First-principles data

[hybrid DFT (HSE06)] interstitially incorporated O2 molecule in amorphous indium-zinc oxide (In:Zn molar ratio of 1:2), at a site beside a void where it rests at charge 0 as a triplet O2 molecule, with O bonded to Zn at 2.17 Å, Zn at 2.43 Å, and O bonded to no metal (remark: a learned potential made the glass; not checked against measurements, and a related check on crystals missed; one site in one model): effective electron correlation energy (U) = 0.88 eV
[DFT (r2SCAN)] additional lanthanum atom in the amorphous Si3N4 matrix, E_F = (E_VBM + E_CBM)/2 (remark: not checked against measurements; a learned potential made the glass; the guest binds to a flaw of the glass in some cells): equilibrium charge state = 1 e
[r2SCAN with semicore states] a-InGaZnO (In:Ga:Zn = 3:1:1), O atom (bonded to 1 In, 1 Ga and 1 Zn at 1.81 to 2.05 Å), defect-free quenched configuration #2 (remark: such values missed their lab check; a learned potential made the glass): ¹⁷O quadrupolar coupling constant C_Q = 4.04 MHz
[DFT (PBEsol)] amorphous SiO2 with a surface OH density of 4.1 nm⁻², band of the torsion of OH bonded to Si (one mode per cell) at the reacting site after the step O-H* + Si(nPr)(OMe)3 → O-Si(nPr)(OMe)2* + MeOH, simulation cell of 1.5 nm² (remark: such values missed their lab check in r2SCAN+rVV10; one small patch, and a learned potential made the glass; the product may have lower forms; less sure, as it couples to atoms that were held): wave number (harmonic) = 723 1/cm
[r2SCAN+rVV10] Gd-substituted wurtzite GaN (33.3% cation-site substitution), (0001) film, 0% biaxial strain, one Ga32Gd16N48 SQS (remark: not checked against measurements): electromechanical coupling coefficient k_t² = 7.8 %
[DFT (r2SCAN)] hexagonal ruthenium (space group P63/mmc), F trapped at a vacancy, equilibrated vacancies, P_F2 = 1 bar, provided no compound phase forms (remark: not checked against measurements): base-10 logarithm of the solid solubility of fluorine at 100 °C in atoms per matrix atom = -26.6, base-10 logarithm of the solid solubility of fluorine at 400 °C in atoms per matrix atom = -16.4, base-10 logarithm of the solid solubility of fluorine at 800 °C in atoms per matrix atom = -11.6
[r2SCAN+rVV10] freestanding Hf0.5Zr0.5O2 membrane with (100) faces and 6 cation layers, derived from the centrosymmetric Pbcn polymorph, 2 H2O adsorbed on each side of the slab per 30 Å² cell, Hf and Zr on alternating planes, indexed to a 4.9 × 5.7 × 5.2 Å bulk cell (remark: not checked against measurements): relative energy (references: bulk monoclinic P21/c and free H2O, 0 K) = 125.7 meV per cation, energy of the parent bulk crystal relative to the bulk monoclinic (P21/c) phase = 131.9 meV per cation
[transition-state theory on r2SCAN-D4//PBE0-D3(BJ)] gas-phase reaction Hf(NMe2)3(O2CH) → HfH(NMe2)3 + CO2 (remark: not checked against measurements; the saddle lies below the separated products): log10 of the high-pressure-limit rate constant in s⁻¹ at 200 °C = -6.0, log10 of the high-pressure-limit rate constant in s⁻¹ at 300 °C = -2.6, log10 of the high-pressure-limit rate constant in s⁻¹ at 400 °C = -0.2
[r2SCAN ΔSCF on HSE06 geometries] SiO2/4H-SiC structure with polar interfaces, Si atom (bonded to 4 C at 1.89 Å; 3.6 Å from the defect's centre; 5.7 Å into the 4H-SiC from the interface at the Si face (0001) of 4H-SiC) at interstitial H (charge -1; 2.5 Å into the 4H-SiC from the interface at the Si face (0001) of 4H-SiC) in a stack (remark: atoms' shifts narrowly missed their lab check; one small model of the interface; the frozen core made Si's shifts 12% too large in test molecules): Si 2p core-level shift relative to the same atom in the defect-free structure = -0.46 eV
[ωB97M-V/SMD//B3LYP-D4] Si–C bond cleavage in the low-k organosilicate cluster model SiF3–CH3 by two HF molecules in aqueous solution, 3 additional explicit water molecules, 1 M preassociated etchant, associative pathway (remark: this method missed its lab check): activation free energy at 25 °C (largest rise from the reactants or any earlier minimum) = 141.2 kJ/mol, log10 of the Eyring rate constant per bond (s⁻¹) at 25 °C and 1 M preassociated etchant = -11.9
[r2SCAN+rVV10//rev-vdW-DF2] the reaction MoO(C2H5)F3* → MoOF3* + C2H5* on Mo(110) (remark: this method puts whole depositions too far uphill): energy change of the surface reaction, each species adsorbed on its own = -0.63 eV
[DFT (LDA)] monoclinic (P21/c) Hf0.5Zr0.5O2 with Lu on 6.25% of the cation sites and compensating vacancies on 1.56% of the O sites, clamped to the polar phase's (001) plane at -2% biaxial strain, in its own lowest orientation, one quasi-random Hf15Zr15Lu2O63 cell (remark: not checked against measurements): orientationally averaged static dielectric constant, clamped cell = 17.3, out-of-plane static permittivity at fixed strain, long axis along the film normal and twofold axis in plane = 14.9, mean electronic dielectric constant = 5.11, ε_min^S (static, smallest principal value) = 14.8, intermediate principal value of the clamped static dielectric tensor = 18.2, highest principal static relative permittivity at constant strain = 19.0
[DFT (PBEsol)] Pd2Si (space group P-62m), randomly placed Pd atoms on Si sites, 3.2 per 100 lattice sites, or 10% of the Si sites (remark: many defects may have changed form on relaxing): density ρ = 9.77 g/cm3, ΔV/V_0 vs. the defect-free crystal with equal site count (uncertainty ≥ 0.5 percentage points) = 1.4 %
[optB88-vdW//rev-vdW-DF2] atomic N adsorbed on N/Ti-terminated TiN(100) (remark: the same calculation in rev-vdW-DF2 missed its lab check): formation energy (reference species: NH3(g), H2(g)) = 1.80 eV
[RPBE] nickel, point defect Ag_Ni (remark: this method missed its lab check): formation energy change ΔE_form for a -1.5% hydrostatic change in cell volume = 124 meV, formation energy change ΔE_form for a +1.5% hydrostatic change in cell volume = -119 meV, formation energy relative to the unstrained crystal at -2% biaxial strain in the (111) plane = 242 meV, formation energy relative to the unstrained crystal at +2% biaxial strain in the (111) plane = -220 meV, formation energy relative to the unstrained crystal at -1% strain under [100] uniaxial stress = 23 meV, formation energy relative to the unstrained crystal at +1% strain under [100] uniaxial stress = -23 meV
[DFT (PBEsol)] Hf-alloyed SrTiO3 perovskite with 1 Hf on the Ti sublattice per 4 formula units, biaxially strained (001) film, ε = -1%, space group P1, pseudo-cubic frame with a ≤ b (remark: the same calculation in r2SCAN+rVV10 missed its lab check; functionals give different space groups; for one orientation of the dopants; the cell is polar, so this may be a frozen ferroelectric's response; r2SCAN+rVV10 missed a lab check of how strain shifts anatase's soft mode; omits the quantum motion that keeps real SrTiO3 non-polar): soft-mode wavenumber along a = 28 1/cm, polar soft-mode frequency ω_SM along b = 29 1/cm, soft-mode wavenumber along c = 162 1/cm, soft-mode share of the a-axis lattice permittivity = 0.19, soft-mode fraction of the ionic dielectric constant along b = 0.23, soft-mode dielectric strength normalised to the sum over all polar phonons (E ∥ c) = 0.36
[RPBE//r2SCAN+rVV10] initially bare GaAs(110), after adsorbing 4.4 HF per nm², removal of one surface atom as AsF3(g), 1.35 nm² cell (remark: not checked against measurements; an upper bound): minimum removal energy over the sites sampled, any ligands coming from the surface = 3.21 eV
[RPBE] ruthenium cluster (n = 2) on a bare ZrN(100) substrate, most stable configuration found, no reaction with the surface (remark: the same calculation in r2SCAN+rVV10 missed its lab check): average adatom–adatom binding energy per atom of the cluster, isolated-adatom reference (positive = attractive) = 0.26 eV, dissociation energy for loss of one atom as an isolated adatom = 0.53 eV, energy per atom above the bulk-metal reference = 1.73 eV, average energy per atom needed to remove all atoms of the cluster from the surface to vacuum as free atoms = 4.24 eV
[DFT (r2SCAN)] reduced-density amorphous InGaZnO4 (ρ = 5.24 g cm⁻³), O atom (bonded to 2 Ga and 1 Zn; 2.82 Å from the defect) at an O vacancy holding one H (charge +1; as H on metal; the missing O was bonded to 2 Ga and 1 Zn; nearest metals Ga at 1.9 Å, Zn at 2.7 Å, Ga at 3.1 Å, Zn at 3.2 Å and Ga at 3.3 Å) (remark: such values missed their lab check; a learned potential made the glass): ¹⁷O quadrupolar coupling constant C_Q = -4.75 MHz, electric field gradient asymmetry parameter = 0.82
[transition-state theory on rev-vdW-DF2//r2SCAN+rVV10] a-Al2O3 (7.2 OH/nm²), HfCl4 adsorbed on a full inhibitor layer of bis(dimethylamino)dimethylsilane (bound by SiMe2(NMe2)2 + H* → SiC4H12N* + C2H7N; 1.8 per nm²), A = 1.11 nm², P = 10 Pa (remark: not checked against measurements; one patch of a glass that a learned potential made; the slab has a lower form; with estimated vibrations): log10 of the equilibrium site occupancy (fraction of sites) by the intact molecule at 250 °C, neglecting reactions = -5.8
[transition-state theory on RPBE//r2SCAN+rVV10] Si(100)-(2×1), with one OH and one H on each dimer, and every OH on the same side of the row, reaction O-H* + O-HfCl3* → (O)2HfCl2* + HCl (later ligand exchange; following O-H* + HfCl4 → O-HfCl3* + HCl; the grafted Hf is bonded to one O and one OH of the surface), 1.18 nm² cell (remark: r2SCAN+rVV10 missed its lab check on barriers; the products lie above the transition state): common logarithm of the reaction rate constant over the barrier (s⁻¹) at T = 100 °C = 5.9, common logarithm of the reaction rate constant over the barrier (s⁻¹) at T = 200 °C = 7.3, common logarithm of the reaction rate constant over the barrier (s⁻¹) at T = 300 °C = 8.1, common logarithm of the reaction rate constant over the barrier (s⁻¹) at T = 400 °C = 8.8
[B2GP-PLYP-D3(BJ)//ωB97X-D3(BJ)] gas-phase ion-pair formation e⁻ + SiMe2Br2 → SiMeBr2⁺ + CH3⁻ + e⁻ (remark: not checked against measurements): thermochemical threshold at 0 K = 10.96 eV
[r2SCAN+rVV10] β-Si3N4(0001) with 6.0 NH2 and 6.0 NH per nm², band of the N-H stretch of hydrogen-bonded NH2 bonded to two Si (the lower in wavenumber of 2 such; one mode per cell) at the reacting site after the step N-H* + MoCl5 → N-MoCl4* + HCl, 1.5 nm² cell (remark: the product may have lower forms): average interatomic distance in the bonds that stretch = 1.051 angstrom, bond-parallel Cartesian force constant k_∥ between the two bonded atoms = 28.2 eV/Å², H-bond contact distance between H and N = 1.95 angstrom
[LAK + Boltzmann transport with a constant mean free path] ScNiSn (space group Pnma), r2SCAN structure, axes b < a < c (remark: not checked against measurements): orbital magnetoresistance with the field perpendicular to the current (three-axis average, field × mean free path = 100 T nm) = 1.9 %, orbital magnetoresistance with the field perpendicular to the current (three-axis average, field × mean free path = 1000 T nm) = 38 %, longitudinal orbital MR (three-axis average, field × mean free path = 100 T nm) = 1.0 %, longitudinal orbital MR (three-axis average, field × mean free path = 1000 T nm) = 18 %